the reaction Al(CH3)2* + RuCl4* → Al(CH3)2Cl* + RuCl3* on Al-terminated RuAl(100); harmonic transition-state theory on RPBE//rev-vdW-DF2 (remark: a bond is so stretched that an adsorbate may be little more than its pieces); log10 of the reverse reaction rate per site in s⁻¹ at unit coverages and 300 °C: 1.8
FeCl2(10-14), reaction Fe* + Cl* + Hacac(g) → Fe(acac)* + HCl(g) at a top Fe atom (originally bonded to 5 Cl), simulation cell with a 1.50 nm² cross-section parallel to the surface; rev-vdW-DF2//r²SCAN+rVV10 (remark: not checked against measurements; its electronic state is in doubt); ΔE of ligand uptake: 0.23 eV
Si in place of one Ni atom 4.0 Å below the ferromagnetic Ni(111) surface; rev-vdW-DF2 (remark: this method missed its lab check on pure metals); formation energy of substitutional Si on the Ni site, referenced to solid Si and ferromagnetic solid Ni: -1.55 eV
gaseous Pt(CO)2(NCMe)⁺, doublet, cation of: (acetonitrile)dicarbonylplatinum; ωB97X-D3(BJ); minimum Pt–C distance between central atom and ligand: 1.921 angstrom; maximum Pt–C distance (central atom to ligand): 1.995 angstrom; Pt–N interatomic distance: 2.056 angstrom; θ(C–Pt–C): 97 degrees; C-Pt-N bond angle (min.): 99 degrees; largest carbon–platinum–nitrogen bond angle: 163 degrees
underdense amorphous InGaZnO4 of density 4.75 g/cm³, O atom (neighbours Zn at 1.87 Å (which has 3 O), Zn at 1.95 Å (4 O), Ga at 2.04 Å (3 O); 2.96 Å from the defect) at an O vacancy (charge 0; the missing O was bonded to 1 In and 2 Ga; nearest metals Ga at 1.5 Å, In at 1.9 Å, Ga at 2.7 Å, Zn at 3.2 Å and Zn at 3.3 Å), broadening of 1 eV, energy axis shifted so the ZnO peak matches experiment; LAK with a full core hole on r²SCAN geometries (remark: such values missed their lab check; a learned potential made the glass); onset energy of the oxygen K-edge NEXAFS spectrum at the 0.25 Mb level: 531.50 eV; center of mass of the O K-edge XAS spectrum between 528 and 548 eV: 538.37 eV; O K-edge XAS peak position (1st of 3 peaks): 532.8 eV; O K-edge XAS peak position (peak 2 of 3): 536.5 eV; O K-edge XAS peak energy E_peak (3rd of 3): 538.9 eV
RuSn2 in I4/mcm, r2SCAN structure; r²SCAN + spin-orbit coupling; G/A (ballistic) across (001): 0.587 ×10¹⁵ S/m²; G/A (ballistic) across (100): 0.724 ×10¹⁵ S/m²; G/A (ballistic) across (110): 0.677 ×10¹⁵ S/m²; G/A (ballistic) across (101): 0.657 ×10¹⁵ S/m²; G/A (ballistic) across (111): 0.655 ×10¹⁵ S/m²
alpha-silicon nitride, As interstitial; HSE06 hybrid DFT; nearest-neighbour As–Si distance, charge state -3: 2.28 angstrom
In-Ga-Zn oxide (amorphous, 3:1:1 metal atomic ratio), Ga atom (neighbours O at 1.83, 1.85, 1.88 and 1.93 Å; nearest metal In at 2.96 Å), defect-free, melt-quenched sample 1; r²SCAN ΔSCF (remark: not checked against measurements; a learned potential made the glass); Ga 2p core-level shift (CLS) from the mean Ga binding energy in the pristine film: -0.10 eV